Computed values

DFT (r2SCAN) gives orthorhombic Hf3GaC (hafnium gallium carbide) [Cmcm, No. 63] a shear modulus G of 111 GPa and a tensile modulus of 269 GPa.
r2SCAN+rVV10 predicts that Nb2Ni5Te6 [P-1] has a shear modulus G of 33 GPa and a tensile modulus of 82 GPa.